Calculated properties

1. BeCdGe₂P₄ (I4̄): r2SCAN meta-GGA (remark: signs depend on the cell's orientation) ionic Pockels coefficient r41 -0.31 pm/V, ionic Pockels coefficient r63 -0.44 pm/V, ionic Pockels coefficient r51 -0.02 pm/V, ionic Pockels coefficient r13 -0.06 pm/V
2. CaCN₂ (R3̄m), electron carriers: HSE06+SOC Seebeck coefficient S at T = 600 K and doping concentration 1e+18 cm⁻³ -522 μV/K, Seebeck coefficient S at T = 600 K and doping concentration 1e+19 cm⁻³ -326 μV/K, Seebeck coefficient S at T = 600 K and doping concentration 1e+20 cm⁻³ -146 μV/K, Seebeck coefficient S at T = 600 K and doping concentration 1e+21 cm⁻³ -68 μV/K
3. Lu3SnC (Pm-3m): PBEsol+SOC temperature coefficient of resistance (TCR) at 300 K 0.37 % per K, 77 K resistivity 4.7 μΩ·cm, resistivity of a 8 nm nanowire along the most favorable of the three axes at 300 K 60 μΩ·cm, current-weighted carrier mean free path ℓ (300 K) 8.1 nm, transport relaxation time τtr (Drude model, 300 K) 17 fs, κe (Wiedemann–Franz, 300 K) 28 W/(m·K)
4. Al4C2SeS (I-4): r2SCAN meta-GGA effective e33 along the optimum direction 0.14 C/m2, maximum d33 over all directions 0.8 pC/N, largest shear piezoelectric strain coefficient 2.4 pC/N, magnitude of the hydrostatic piezoelectric coefficient dh 0.0 pC/N, maximum longitudinal piezoelectric voltage coefficient 8.3 mV m/N, maximum thickness-mode electromechanical coupling coefficient k_t² 0.1 %
5. Ag₂CdSiSe₄ (I4̄2m), electron carriers: r2SCAN+SOC (remark: The undoped crystal's own electrons and holes change the coefficient by 10 μV/K or more up to 10¹⁸ per cm³ at 900 K, and the second set's often at heavier doping and lower temperature too. Those values hang on the gap, and on giving electrons and holes the same relaxation time. r2SCAN usually makes a gap too narrow. HSE06 gives these bands a gap of 1.40 eV) Seebeck coefficient S at T = 900 K and doping concentration 1e+18 cm⁻³ -362 μV/K, Seebeck coefficient S at T = 900 K and doping concentration 1e+19 cm⁻³ -198 μV/K, Seebeck coefficient S at T = 900 K and doping concentration 1e+20 cm⁻³ -73 μV/K
6. AgMn₂InS₄ (I4̄2m): r2SCAN meta-GGA (remark: without LO-TO splitting) ω_max(Γ) 320 cm⁻¹
7. YAlO₂S (P4mm), evaluated at temperature T = 300 K: r2SCAN meta-GGA 50% quantile of the κL-weighted phonon frequency distribution for a 100 nm grain size 135 cm⁻¹, 90% quantile of the κL-weighted phonon frequency distribution for a 100 nm grain size 398 cm⁻¹
8. chalcopyrite CuInS2 (I-42d): r2SCAN meta-GGA Fröhlich binding energy for holes 17 meV, electron Fröhlich polaron binding energy 5 meV
9. La₄Pb₃ (I4̄3d): r2SCAN meta-GGA phonon band centre 81 cm⁻¹, Debye temperature θD from the average phonon frequency 155 K, largest gap in the phonon spectrum 8 cm⁻¹, ZPVE 15.0 meV per atom, gravimetric heat capacity at constant volume (298 K) 0.146 J/g·K
10. BaCu₃O₄ (Cmmm): r2SCAN meta-GGA directionally averaged linear thermal expansion coefficient αL at 100 K 7.2 ppm/K, directionally averaged linear thermal expansion coefficient αL at 200 K 10.4 ppm/K, directionally averaged linear thermal expansion coefficient αL at 300 K 11.8 ppm/K, directionally averaged linear thermal expansion coefficient αL at 400 K 12.4 ppm/K, directionally averaged linear thermal expansion coefficient αL at 500 K 12.7 ppm/K
11. Tm₂S₃ (R3̄c), electron carriers: HSE06 hybrid DFT largest ratio of power factor to scattering time at 300 K 36 ×10¹⁰ W/(m K² s), largest ratio of power factor to scattering time at 600 K 61 ×10¹⁰ W/(m K² s), largest ratio of power factor to scattering time at 900 K 76 ×10¹⁰ W/(m K² s)
12. PrPt₃B (P4mm): r2SCAN meta-GGA average vibrational frequency of the praseodymium atoms 116 cm⁻¹, average vibrational frequency of the platinum atoms 111 cm⁻¹, average vibrational frequency of the boron atoms 447 cm⁻¹